Calculated properties

ScMnC2 in P63/mmc | r2SCAN | interband imaginary permittivity ε″ at 3 eV: 13 | interband imaginary permittivity ε″ at 5 eV: 7.1
Fr<sub>2</sub>KCrCl<sub>6</sub> in Fm-3m, #225 | r²SCAN+U+rVV10 | average Bader charge of Fr: 0.89 e | average Bader charge of K: 0.85 e | average Bader charge of Cr: 1.69 e | average Bader charge of Cl: -0.72 e
LiPaAsN in P4/nmm, #129 | r²SCAN shifted to the HSE06 gap + spin-orbit coupling | ordinary-ray index of refraction at a wavelength of 589 nm: 3.97 | n<sub>c</sub>(589 nm): 4.36
EuPt<sub>4</sub>Ag in F-43m, #216 | r2SCAN | intensity reflection coefficient at 450 nm: 52 % | intensity reflection coefficient at 550 nm: 55 % | intensity reflection coefficient at 633 nm: 64 % | intensity reflection coefficient at 650 nm: 65 %